Calculated properties

A Pt substitutional on Hf in HZO in P-1, #2 (ordered alloy, at the chemical-potential limit that minimizes the defect formation energy, μ_Pt = 0 eV and μ_Hf = -9.21 eV referenced to the elements) was studied in r2SCAN with HSE06 band edges (remark: not checked against measurements), where its defect formation energy ΔH_D,q (q = +2, E_F = E_V) equals 0.13 eV, its defect formation energy ΔH_D,q (q = +1, E_F = E_V) equals 0.46 eV, its defect formation energy ΔH_D,q (q = 0, E_F = E_V) equals 1.43 eV, its defect formation energy ΔH_D,q (q = -1, E_F = E_V) equals 4.77 eV, its defect formation energy ΔH_D,q (q = -2, E_F = E_V) equals 7.30 eV and its defect formation energy ΔH_D,q (q = -3, E_F = E_V) equals 12.26 eV.

An O atom (bonded to 2 In and 2 Zn; 3.68 Å from the defect) at interstitial H (charge -1; as a hydroxyl; nearest metals Zn at 2.2 Å, In at 2.4 Å, Zn at 2.4 Å, Zn at 2.7 Å and Zn at 3.0 Å) in a-In–Ga–Zn–O with cation ratio In:Ga:Zn = 1:1:2 was studied in DFT-r2SCAN (remark: such values missed their lab check; a learned potential made the glass; it may ionize in a larger cell; metals trap two of the electrons, and in HSE06 such forms are almost never as stable as charge +1), where its C_Q (e²qQ/h) of ¹⁷O equals -3.68 MHz and its EFG asymmetry parameter η equals 0.81.

SiClOCH3* dissociation into CH3O* + SiCl* on the silicon-terminated (210) surface of HfSi (b < c < a setting) was studied in harmonic transition-state theory on rev-vdW-DF2 (remark: this method missed its lab check on barriers), where its log₁₀ of the forward rate constant k_f (s⁻¹) at 200 °C equals 7.3, its log₁₀ of the forward rate constant k_f (s⁻¹) at 300 °C equals 8.3, its log₁₀ of the forward rate constant k_f (s⁻¹) at 400 °C equals 9.1 and its log10 of the reverse reaction rate per site in s⁻¹ at unit coverages and 300 °C equals 7.4.

Cu replacing Mo at the coincidence interface between tetragonal MoSi2 (110) and body-centred cubic Ta (110) (areal solute density 1/1.06 nm⁻², commensurate 3:7 surface cells, θ = 24.7°, ε(Ta) = 1.4%, -3.1%) was studied in DFT-r2SCAN (remark: this method missed its lab check; an idealized interface, with no sites tried inside the Ta; the conductor would break within itself first), where its Δ(2γ_int) per solute atom in the Rice-Wang model, solute on the MoSi2 fracture surface (negative = embrittling) equals -1.37 eV and its areal change in work of separation caused by the solute (negative if embrittling), solute on the MoSi2 fracture surface equals -0.21 J m-2.

Within r2SCAN-D4/SMD//B3LYP-D4, F⁻-induced Si–N bond scission in SiF3-NHSiH3 (a cluster representing silicon nitride) in water (1 M etchant, 6 more waters treated explicitly, associative channel) (remark: this method missed its lab check) is found to have a relative free energy ΔG of the adduct INT3 at 25 °C with the separated reactants as reference of -19.7 kJ mol⁻¹, a G_rel of the 4th intermediate (adduct, 25 °C, separated reactants as reference) of -63.7 kJ mol⁻¹, a ΔG(TS5, Si-N breaking) at 25 °C relative to separated reactants of -45.3 kJ mol⁻¹ and a G_rel of the product complex (25 °C, reference: infinitely separated reactants) of -57.0 kJ mol⁻¹.

The band of the bend of SiH bonded to three Si (2 modes per cell) at the reacting site before the step Si-H* + SiPh(OMe)3 → Si-SiPh(OMe)2* + MeOH on Si(100)-(2×1)-H phase with all dimers doubly occupied as H–Si–Si–H (A_cell = 1.2 nm²) was studied in r2SCAN+rVV10 (remark: not checked against measurements), where its infrared band strength per cell for out-of-plane polarisation equals 0.2 km/mol.

Within DFT-r2SCAN, an In atom (bonded to 5 O; to 6 O without the defect; 2.76 Å from the defect) at an O vacancy holding one H (charge -1; as H on metal; the missing O was bonded to 3 In and 1 Zn; nearest metals Zn at 1.8 Å, In at 1.9 Å, Zn at 2.0 Å, In at 2.8 Å and In at 3.7 Å) in amorphous oxide of In and Zn in the atomic ratio 1:3 (remark: such values missed their lab check, which had only other elements; a learned potential made the glass; it may ionize in a larger cell; metals trap two of the electrons, and in HSE06 such forms are almost never as stable as charge +1; includes a lasting rearrangement of the glass) is found to have a ¹¹⁵In C_Q of -251 MHz and an EFG asymmetry parameter η of 0.53.

A recoiling O atom in InGaZnO4 (layered, Ga/Zn-ordered structure, axes b < a < c, bonded to 1 Ga and 3 In, 182-atom cell at 0 K, kicked along [1 -0.25 -0.31], 65° from pointing at a bonded neighbour, on a line that passes 0.7 Å from the O atom 4.5 Å ahead, one trajectory after a recoil of 13.1 eV) was studied in r2SCAN molecular dynamics (remark: may be off, as a trajectory didn't conserve energy well), where its distance of the primary knock-on atom (PKA) from its initial position at 314.15 fs equals 3.72 Å.

atomic B adsorbed on Ir(211) precovered with 3.7 B per nm² (1.09 nm² cell) was studied in RPBE//rev-vdW-DF2 (remark: the same calculation in rev-vdW-DF2 missed its lab check on clean surfaces), where its ΔE_form (ref. BH3(g) and H2(g)) equals -0.87 eV and its ΔΔE_ads vs. clean surface (positive = weaker binding) equals 1.06 eV.

A Cr substitutional on Cd in Mg3CdTe4 in P-43m, #215 (atomically ordered alloy) was studied in DD-RSH-CAM (remark: this method missed its lab check on levels), where its emission bandwidth at 300 K for hole capture by a center of charge -1 equals 0.26 eV.

Within rev-vdW-DF2, the decomposition CH3OH* → CH3* + OH* at 1.8 (EtCp) nm⁻² precoverage on Ru(10-15) (lateral cell area: 1.69 nm²) (remark: not checked against measurements) is found to have a ΔE of reaction with adsorbates at infinite separation of -1.34 eV.

Within detailed balance with unit sticking on rev-vdW-DF2, AlH2Cl on the Al-terminated (100) surface of NiAl (remark: this method missed its lab check on binding energies) is found to have a log10(k_des/s⁻¹) at 200 °C of -10.8, a log10(k_des/s⁻¹) at 300 °C of -6.0 and a log10(k_des/s⁻¹) at 400 °C of -2.7.

CH2C(C)CH* → CH2CC* + CH* on D0₂₃ ZrAl3(110) (Al-terminated) was studied in harmonic transition-state theory on r2SCAN+rVV10//rev-vdW-DF2 (remark: the same calculation in rev-vdW-DF2 missed its lab check on barriers), where its log₁₀ of the forward rate constant k_f (s⁻¹) at 200 °C equals -2.0, its log₁₀ of the forward rate constant k_f (s⁻¹) at 300 °C equals 0.8, its log₁₀ of the forward rate constant k_f (s⁻¹) at 400 °C equals 2.8 and its log10 of the reverse reaction rate per site in s⁻¹ at unit coverages and 300 °C equals 2.7.

Within r2SCAN+rVV10, the band of the C-H stretch of CH bonded to two C and Hf (10 modes per cell) at the reacting site after the step O-H* + HfCp2Cl2 → O-Hf(C5H5)2Cl* + HCl on hydroxylated (101) face of α-cristobalite SiO2 with 4.9 OH nm⁻² present as single silanols (A_cell = 1.6 nm²) (remark: such values missed their lab check in r2SCAN+rVV10; the product may have lower forms) is found to have an intensity-weighted harmonic frequency ΣI_iω_i/ΣI_i of 3232 cm-1, a ν_anh (Morse estimate) of 3108 cm-1 and an ω_harm (D in place of H) of 2394 cm-1.

A Sc–Si defect pair (Sc_Hf–Si_Hf) in hafnium oxide in Pca2_1, #29 (charge 0, spin 1/2, about C1 symmetry, nucleus: Hf with 7 O at 2.01 to 2.65 Å, 2.65 Å from the atom with the most spin, mean of 2 alike) was studied in r2SCAN on HSE06 geometries (remark: a lower, rearranged state exists; the electron may be partly the host's own; the isotropic part lacks core polarization), where its ¹⁷⁷Hf isotropic hyperfine parameter a_iso equals -6.72 MHz and its dipolar ¹⁷⁷Hf hyperfine coupling constant T (A∥ = a_iso + 2T) equals 0.17 MHz.

Within HSE06 ΔSCF on r2SCAN+rVV10 geometries, a C atom (bonded to 2 O and C, and to O and La of the surface) of intact adsorbed acetic acid on bare h-La2O3(0001) (at a coverage of 0.83/nm²) (remark: its lab check passed, but had no case like this; at best metastable, as a reacted form is lower; a little less sure, as it converged slowly) is found to have a C 1s core ionization energy (relative to the vacuum level of the surface with no adsorbate, calibrated using one experimental peak) of 293.32 eV.

the aqueous conversion of [Hf(C4H4O5)(H2O)5]²⁺ (dodecahedral, singlet, ligand bound by 1 alcohol O and 2 carboxyl O, protonated at carboxyl O) to [Hf(C4H4O5)(H2O)6]²⁺ (square antiprismatic, singlet, ligand bound by 1 alcohol O and 1 carboxyl O, protonated at carboxyl O) (balanced by liquid water; ligand, in any protonation state: L-malate) was studied in ωB97M-V/SMD//B3LYP-D4 with 12 explicit outer waters and a learned potential's vibrations (remark: not checked against measurements; unsure by about 10 kJ/mol), where its standard Gibbs free energy change at 25 °C equals 4.0 kJ mol⁻¹.

The solute Sn on the (111) surface of Co in Fm-3m (unreconstructed, with the B step (close-packed, with a triangular microfacet), on the vicinal (332) surface with terraces 11.3 Å wide, one Sn per 7.3 Å of step, with Sn as an adatom on the terrace, in an fcc hollow) was studied in DFT-PBEsol, where its magnetic moment on the Sn atom equals 0.1 Bohr magnetons.

Interstitial Ag in alpha-AlF3 in R-3c was studied in DFT-HSE06, where its closest silver–fluorine distance, charge state +2 equals 2.03 Å and its closest silver–fluorine distance, charge state +1 equals 2.24 Å.

Within DFT-r2SCAN, a vanadium substitutional on Si paired with a vacant C site in 4H-silicon carbide (C_h plus Si_h, net spin 0 μB at charge -1, 1 μB at charge -2, metastable at charge -2) (remark: this method missed its lab check) is found to have a trap level E_t − E_v (−/2−) of 2.49 eV and a trap depth E_c − E_t (−/2−) of 0.12 eV.

An In atom (with a share of the trapped electrons; neighbours O at 2.17, 2.18, 2.23, 2.25 and 2.27 Å; nearest metal Ga at 2.70 Å; 4.92 Å from the defect) at an O vacancy holding one H (charge -1; as H on metal; the missing O was bonded to 1 In and 2 Ga; nearest metals Ga at 1.8 Å, In at 2.4 Å, Ga at 2.8 Å, In at 3.4 Å and Ga at 3.5 Å) in a-In–Ga–Zn–O with cation ratio In:Ga:Zn = 3:2:1 was studied in HSE06 ΔSCF on r2SCAN geometries (remark: not checked against measurements; a learned potential made the glass; it may ionize in a larger cell; metals trap two of the electrons, and in HSE06 such forms are almost never as stable as charge +1; without the cell's charged background, about 0.2 eV higher per unit of positive charge), where its ΔE_B(In 3d) with respect to the pristine-film In average equals -1.09 eV.

Within RPBE//rev-vdW-DF2, the reaction SiHI2* → SiI2* + H* on Si-terminated Mo3Si(110) precovered with 11.8 Si per nm² (1.35 nm² cell) (remark: the surface itself rearranges; an adsorbed state may be short-lived) is found to have a reverse activation barrier from the separately adsorbed products of 0.90 eV.

Within HSE06 ΔSCF on r2SCAN+rVV10 geometries, a C atom (in CH3O; bonded to 3 H and O) of the adsorbed product of the step MeOH → OMe* + H* (MeOH dissociates at a bond to H) on clean GaAs(110) slab (at a coverage of 0.74/nm²) (remark: not checked against measurements; the product may have lower forms) is found to have a C 1s core-level shift (CLS) with respect to carbon bonded to 3 H and one O in the free methanol molecule of -2.12 eV.

The 11 O atoms (those within 4 Å of the defect) at interstitial H (charge -1; as H on metal; nearest metals In at 1.8 Å, Ga at 2.2 Å, Zn at 2.6 Å, Zn at 2.7 Å and Ga at 2.9 Å) in a-In–Ga–Zn–O with cation ratio In:Ga:Zn = 5:1:6 was studied in DFT-r2SCAN (remark: not checked against measurements; a learned potential made the glass; usually not the lowest form at this charge; without the cell's charged background, about 0.2 eV higher per unit of positive charge), where its average defect-induced change in the initial-state O 1s binding energy of the same atoms equals -0.09 eV.

Within DFT-HSE06, an Y–H defect pair (Y_Hf–H_i) in hafnon (hafnium silicate) (charge -1, spin 1/2, about C1 symmetry, nucleus: Hf with 8 O at 2.09 to 2.33 Å, 4.07 Å from the atom with the most spin) (remark: this charge is never the stable one; the isotropic part lacks core polarization) is found to have a ¹⁷⁷Hf A-tensor eigenvalue of smallest magnitude of 17.9 MHz, a ¹⁷⁷Hf A-tensor eigenvalue of intermediate magnitude of 18.0 MHz and a hafnium-177 hyperfine interaction tensor eigenvalue farthest from zero of 22.6 MHz.

Within LC-ωPBE-D3(BJ)/SMD//B3LYP-D4, the breaking of the Sn-O bond in a cluster model of SnO, Sn(OH)-OSnOH, by aqueous H2O2 along a pathway that preserves the latter's O-O bond (3 extra explicit H2O, [etchant] = 1 M, incoming ligand coordinates to the metal first) (remark: this method missed its lab check; includes the metal's uptake of water; the metal may hold too few waters; forms with a further bridge, which can be much lower, were left out) is found to have a Gibbs free energy of the reactant complex relative to the separated reactants at 25 °C of -80.5 kJ mol⁻¹, a Gibbs energy of the first transition state relative to the separated reactants (Sn-O forms, Sn-O breaks and H transfer, 25 °C) of -61.3 kJ/mol, a Gibbs energy change at 25 °C from the separated reactants to the first intermediate (bond uncleaved, metal bearing a new group other than water) of -79.4 kJ mol⁻¹, a ΔG(separated reactants → Int2) at 25 °C, with the bond still intact and a new ligand other than water on the metal of -69.8 kJ mol⁻¹, a ΔG(isolated reactants → TS3) at 25 °C with Sn-O bond breaking and H transfer in TS3 of -42.1 kJ mol⁻¹ and a G_rel of the product complex (25 °C, reference: infinitely separated reactants) of -72.9 kJ mol⁻¹.

A S substitutional on O in m-zirconia (charge -1, spin 1/2, on the O site with 3 Zr at a mean 2.09 Å, about C1 symmetry, nucleus: Zr with 7 O at 2.06 to 2.30 Å, 5.63 Å from the atom with the most spin) was studied in PBEsol on HSE06 geometries (remark: not checked against measurements), where its e²qQ/h (⁹¹Zr) equals -24.5 MHz.

The etch step Cl2(g) → Cl (on a further Br) + Cl (on a further Ge), with the surface's Ge-Br parted, which frees BrCl (the first reaction of Cl2 near the Ge-Ge back bond of (*Ge)3GeBr) on Ge(111) with one Br on each top Ge atom (A = 1.25 nm² per surface cell) was studied in HSE06-D3(BJ)//r2SCAN+rVV10 (remark: not checked against measurements), where its adsorption energy before reaction (negative if bound) equals -0.19 eV and its ΔE_rxn (separated reactants → product) equals -0.47 eV.

Within r2SCAN+rVV10, a single Ir adatom on Ni(111) under 1.5% of biaxial tension (remark: not checked against measurements) is found to have a lowest hopping diffusion barrier of 0.079 eV.

A Cr substitutional on Al in w-aluminum nitride (μ_tot(q = 0) = 3 μB, μ_tot(q = -1) = 4 μB) was studied in DFT-r2SCAN (remark: such barriers missed their lab check, and real ones can be far lower), where its classical thermal barrier for electron capture from the 1D configuration-coordinate model, starting charge state 0 equals 0.29 eV, its E_b (Marcus), electron capture, q = 0 equals 0.26 eV and its non-radiative hole-capture barrier by Marcus theory, starting from charge state -1 equals 2.20 eV.

An O atom (bonded to 3 In and 1 Ga; 2.86 Å from the defect) at an O vacancy (charge 0; the missing O was bonded to 2 In and 2 Ga; nearest metals Ga at 1.6 Å, In at 2.1 Å, Ga at 2.2 Å, In at 2.4 Å and Ga at 3.4 Å) in amorphous In-Ga oxide (In:Ga = 2:1) was studied in DFT-r2SCAN (remark: not checked against measurements; a learned potential made the glass; the structure isn't a minimum in HSE06; with the core hole its sign may differ), where its initial-state O 1s core-level binding energy shift relative to the O average in the defect-free film equals 0.38 eV and its O 1s BE shift (initial state only, same atom, defective minus pristine) equals 0.06 eV.

Within HSE06 on r2SCAN+rVV10 geometries, tetragonal (P42/nmc) HfO2 with Y on 6.25% of the cation sites and Nb on 6.25% of the cation sites (clamped to the polar phase's (001) plane at 0% biaxial strain, in its own lowest orientation, one quasi-random Hf28Y2Nb2O64 cell) (remark: the same calculation in r2SCAN+rVV10 missed its lab check) is found to have a ΔE vs. polar Pca21 film of 48.2 meV per formula unit.